Simulation summary

Calculations on the (12-32) face of Zr2NiAl3 (R-3m) with DFT-r2SCAN yield a surface formation energy of 2.04 J/m².
With HSEsol, we obtain for LaGaTe2 (P2_1/m) a formation energy of -1.27 eV per atom.
With DFT-HSE06, we obtain for Sr2TmNbO6 (Imm2) a birefringence at 193 nm from the HSE06 band structure of 0.028 and a HSE06 refractive index at 193 nm of 2.51.
With time-dependent r2SCAN, we obtain for MgRu4Si3 (Im-3m) a main EELS peak energy (TDDFT) of 24.7 eV.
Calculations on Sm2Co3Ga9 (Cmcm) with DFT-r2SCAN yield a photon-energy span of the hyperbolic band of 0.00 eV, a C* of 2, a color coordinate L* of 78, a CIELAB red–green component of 2, a b* of -1.4 and a lowest of the three principal plasma energies of 2.30 eV.
Calculations on Hg3ZrSe2Br6 (P2_1/c) with r2SCAN+rVV10 yield a shear modulus of 10 GPa and a Young's modulus E of 27 GPa.
Calculations on MgAg6Sn (P4/mmm) with DFT-r2SCAN yield a photon-energy span of the hyperbolic band of 0.00 eV, a C* of 9, a color coordinate L* of 90, a CIELAB red–green component of -2, a b* of 8.6 and a lowest of the three principal plasma energies of 7.07 eV.
Calculations on CaB2C6 (Cmmm) with r2SCAN+rVV10 yield a cell volume per atom of 11.4 Å3/atom.
With DFT-r2SCAN, we obtain for Zr6CoAl2 (P-62m) (remark: the magnetic order is undecided) a max. atomic moment of 0.11 μB, a μ_0M of 0.08 T, a magnitude of the spin polarization at the Fermi level of 12 % and an E(lowest non-FM order) − E(FM) of 3 meV per magnetic atom.
Calculations on MoAlB MAB phase (Cmcm) with linear response in r2SCAN yield an electron-phonon coupling strength from r²SCAN with any correction for spin-orbit interaction of 0.22.
With DFT-r2SCAN, we obtain for Ti3C2 MXene (P63/mmc) a cell volume per atom of 12.3 Å3/atom.
Calculations on Mg3ZnS4 (P-43m) with a photodiode's simulation (drift-diffusion, with HSE06's gap and AMSET on r2SCAN's bands) (remark: for evenly absorbed light, since the calculation absorbs none) yield a photodetector bandwidth of 1.21 GHz and a photocurrent density at saturation of 160.3 A/cm².
Calculations on Cd4TeSeS2 (I-42m) with Boltzmann equation in the hybrid HSE06 yield a relative coherence contribution to the lattice thermal conductivity at 300 K (BTE, HSE06) of 1.29 %, a ratio of κ_L along the most conductive direction to that along the least conductive at 300 K (Boltzmann transport, HSE06) of 1.11, a κ_L along the lowest-κ direction at 300 K (HSE06, BTE) of 6.00 W/(m K), a HSE06 mean relative line width of the phonon modes at 300 K from the Peierls-Boltzmann equation of 1.89 % and an average lattice thermal conductivity at 300 K (HSE06) of 6.4 W/(m K).
Calculations on Nb2Se9 (P-1) with perturbation theory (r2SCAN) yield an ε_inf specified in the AMSET settings of 8.5.
Calculations on Hf2TaB6 (P6/mmm) with Eliashberg theory (on r2SCAN's linear response, with PBEsol's spin-orbit correction) yield a γ (r2SCAN, with SOC correction if any) of 5.45 mJ/(mol K²), a superconducting transition temperature from anisotropic Eliashberg theory in r2SCAN, including any correction for spin-orbit coupling of 0.4 K, an EPC constant λ of 0.37, a superconducting transition temperature from isotropic Eliashberg theory of 0.3 K, a London penetration depth λ_L in the clean limit of 33 nm and a clean-limit coherence length (r2SCAN, with any SOC correction) of 3147 nm.
With DFT-HSE06, we obtain for Ba6ZrS8 (Fm-3m) a calculated bandgap of 3.17 eV.
With r2SCAN+rVV10, we obtain for Y3CBi (Cmmm) a net magnetization of 0.00 Bohr magnetons per atom.
Calculations on the (2-11) face of Hf3ZrO (P-1) with DFT-r2SCAN yield a surface formation energy of 2.15 J/m².
With DFT-HSE06, we obtain for RbZnCl3 (Cmc2_1) a calculated bandgap of 5.85 eV.
Calculations on Ba2SrO3 (Immm) with r2SCAN+rVV10 yield a theoretical density of 5.78 g/cm^3, an energy relative to competing phases of 21 meV per atom and an atomization energy per atom of 5.37 eV per atom.
With DFT-r2SCAN, we obtain for Sc4GaO (Cmcm) a minimum over directions of the phonon-limited resistivity ρ at 300 K (r2SCAN, with SOC correction if any) of 78.21 μΩ·cm.
Calculations on Ta2Ge (Pnma) with r2SCAN+rVV10 yield a photon-energy span of the hyperbolic band of 0.00 eV, a C* of 4, a color coordinate L* of 78, a CIELAB red–green component of -1, a b* of 4 and a lowest of the three principal plasma energies of 2.72 eV.
Calculations on Ge5Te6 (R-3m) with HSE06+D3 yield a four-phonon scattering fraction for heat-carrying phonons at 300 K (BTE, HSE06) of 9.2 % and a HSE06 BTE mean free path Λ_50 at 50% thermal conductivity accumulation at 300 K of 14.7 nm.
With DFT-r2SCAN, we obtain for the (01-12) face of Pd3Se2 (R32) a surface formation energy of 0.75 J/m².
Calculations on SrGeF6 (R-3) with BSE on r2SCAN yield a F K-edge XLD of 0.10 Mb and an E_CBM − E_peak for the first F K-edge XANES peak (BSE) of 3.6 eV.
Calculations on AgZrF6 (P-1) with DFT-r2SCAN yield a shear modulus of 12 GPa and a Young's modulus E of 28 GPa.
Calculations on Zr5Bi (Cmmm) with r2SCAN, from the optical spectrum yield a Drude plasma frequency of 2.96 eV.
With r2SCAN+rVV10, we obtain for MnFeGa2 (P4/mmm) a photon-energy span of the hyperbolic band of 0.00 eV, a C* of 2, a color coordinate L* of 74, a CIELAB red–green component of -1, a b* of -2 and a lowest of the three principal plasma energies of 3.31 eV.
Calculations on Cr5Se6S2 (P-3m1) with DFT-r2SCAN yield a B_0 of 57 GPa.
With perturbation theory for the dielectric response (r2SCAN), we obtain for Ga2TeS2 (I4_1md) a clamped-ion dielectric constant ε_∞ for polaron modeling of 6.01.
Calculations on the (10-10) surface of ErFe2Al (P63/mmc) with DFT-r2SCAN yield a surface formation energy of 1.67 J/m².
Calculations on La3ZnSi2 (Cmcm) with r2SCAN+rVV10 yield a formation energy of -0.69 eV per atom.